Computed values

With r2SCAN+U, we obtain for Mg(VO)2(PO4)2 in C2 a hole eff. mass (b direction) of 3.9 m_0, an effective mass of holes at 5° to the c-axis of 5.0 m_0 and a m$_h$* (5° from a*) of 19 m_0.
Calculations on MnS$_2$ in P2$_1$/m with r2SCAN+rVV10 yield an average Bader volume of Mn of 8.8 Å^3 and an average Bader volume of S of 23.3 Å^3.
Calculations on LiPdGaO4 in Imma with r2SCAN yield a bulk modulus divided by modulus of rigidity of 1.90, a P-wave velocity V$_P$ of 6.38 km/s, a shear wave velocity of 3.55 km/s, an average sound velocity of 3.95 km/s, a Debye temp. of 537 K and a minimum lattice contribution to the thermal conductivity of 1.6 W m-1 K-1.
With r2SCAN+rVV10, we obtain for C$_2$H$_5$BrN$_6$PbS in P2$_1$/c a calculated direct gap E$_g$,dir with spin-orbit coupling included of 3.11 eV.
With r2SCAN+U, we obtain for MgNiF5 in C2/c an energy separation to the next valence band of the same spin of 0.33 eV.
With r2SCAN, we obtain for Y$_6$C$_3$TeS$_2$ in C2/m a ΔH$_f$ of -1.3 eV atom⁻¹.
Calculations on IrCuZn$_3$ in C2/m with r2SCAN yield an interband part of Im ε(ω) at a photon energy of 3 eV of 11 and an interband part of Im ε(ω) at a photon energy of 5 eV of 9.8.
With r2SCAN, we obtain for MgHf$_2$Ti in P4/mmm an interband part of Im ε(ω) at a photon energy of 0.5 eV of 41, an interband part of Im ε(ω) at a photon energy of 0.75 eV of 34, an interband part of Im ε(ω) at a photon energy of 1 eV of 34, an interband part of Im ε(ω) at a photon energy of 1.25 eV of 33, an interband part of Im ε(ω) at a photon energy of 1.5 eV of 48 and an interband part of Im ε(ω) at a photon energy of 2 eV of 23.
With r2SCAN, we obtain for La$_2$PdCu in P2$_1$/m a lanthanum 5d occupation number per atom of 2.2, a centroid of the occupied La 5d PDOS (E$_F$ = 0) of -1.89 eV, a lanthanum 4f occupation number per atom of 0.1, a centroid of the occupied La 4f PDOS (E$_F$ = 0) of -1.93 eV, a palladium 4d occupation number per atom of 9.2 and a centroid of the occupied Pd 4d PDOS (E$_F$ = 0) of -3.44 eV.
Calculations on AgZn$_2$Ga$_8$ in C2/m with r2SCAN yield an electronic density of states at the Fermi level N(E$_F$) of 0.27 per eV per atom.
With r2SCAN, we obtain for BaPtV$_2$O$_8$ in P$\bar{3}$ a minimum V–O interatomic distance of 1.65 angstrom, a minimum Pt–O interatomic distance of 1.98 angstrom and a minimum Ba–O interatomic distance of 2.94 angstrom.
With r2SCAN, we obtain for Mg$_8$Rh$_2$Ag in Cmmm a spectral reflectance R(λ) at 450 nm of 58 %, a spectral reflectance R(λ) at 550 nm of 57 %, a spectral reflectance R(λ) at 633 nm of 59 % and a spectral reflectance R(λ) at 650 nm of 59 %.
With r2SCAN, we obtain for HfInH in P$\bar{6}$m2 a CIELAB lightness L* of 73, a CIELAB red-green coordinate a* of 3, a color parameter b* of 3 and a chroma in the CIE L*a*b* colour space of 5.
With r2SCAN+rVV10, we obtain for La5ScSe6 in C2/m an unscreened Drude plasma energy of 4.55 eV, a lowest bare plasma energy over all polarisations of 4.42 eV, a lowest-energy plasmon of 11.45 eV, a plasmonic quality factor −ε$_1$/ε$_2$ at 633 nm of 0.61, a solar energy absorption of an opaque layer of 44 % and a visible light transmittance of a 10 nm film of 73 %.
With r2SCAN, we obtain for LaMg$_8$Al$_4$ in I4/mmm a width of the hyperbolic region of 0.00 eV and an average interband contribution to Im(ε) in the 800–2500 nm range of 60.
With r2SCAN with spin–orbit coupling, we obtain for C$_{18}$H$_{20}$MnN$_4$O$_6$S$_2$ in P$\bar{1}$ a MAE/V of 0.0072 MJ/m³, a magnetic anisotropy ΔE of 0.023 meV per magnetic atom and a spin contribution to the magnetization of 0.12 T.
With r2SCAN, we obtain for Ba2Sr2Ag3 in C2/m an average volume per atom of 41 A^3/atom.
With r2SCAN, we obtain for CaSnWO$_6$ in P$\bar{3}$1c an electron effective mass of 0.91 m_0.
Calculations on Sc$_3$Zr$_3$IrTe$_2$ in P$\bar{6}$2m with r2SCAN yield a magnetic moment on the scandium atom of 0.07 Bohr magnetons, a magnetic moment on the zirconium atom of 0.04 Bohr magnetons and a magnetic moment on the iridium atom of 0.04 Bohr magnetons.
Calculations on RbCu$_4$S$_3$ in P4/mmm with r2SCAN yield a spectral reflectance R(λ) at 450 nm of 17 %, a spectral reflectance R(λ) at 550 nm of 22 %, a spectral reflectance R(λ) at 633 nm of 15 % and a spectral reflectance R(λ) at 650 nm of 13 %.
With r2SCAN+rVV10, we obtain for C10H8Cl3N3OS in P-1 an elastic constant C$_{24}$ of -0.1 GPa, an elastic constant C$_{25}$ of -1.3 GPa, an elastic constant C$_{26}$ of 1.2 GPa, an elastic constant C$_{34}$ of 3.8 GPa, an elastic constant C$_{35}$ of 6.3 GPa and an elastic constant C$_{36}$ of -1.7 GPa.
With r2SCAN, we obtain for VMnFe$_2$ in P4/mmm a vanadium 3d occupation number per atom of 3.9, a centroid of the occupied V 3d PDOS (E$_F$ = 0) of -2.43 eV, a manganese 3d occupation number per atom of 5.8, a centroid of the occupied Mn 3d PDOS (E$_F$ = 0) of -1.89 eV, an iron 3d occupation number per atom of 6.8 and a centroid of the occupied Fe 3d PDOS (E$_F$ = 0) of -2.40 eV.
Calculations on Fe$_2$Pt$_3$Cu in P4/mmm with r2SCAN yield a ρλ along the worst axis of 12.6 ×10⁻¹⁶ Ω m² and a current spin polarisation P of 35 %.
Calculations on CaC2O4N4H6 in P21/c with r2SCAN+rVV10 yield a carbon 2p occupation number per atom of 1.5, a carbon 2p band centre (filled states only, valence band top at zero) of -5.70 eV, an oxygen 2p occupation number per atom of 4.8, an oxygen 2p band centre (filled states only, valence band top at zero) of -2.86 eV, a nitrogen 2p occupation number per atom of 3.8 and a nitrogen 2p band centre (filled states only, valence band top at zero) of -4.77 eV.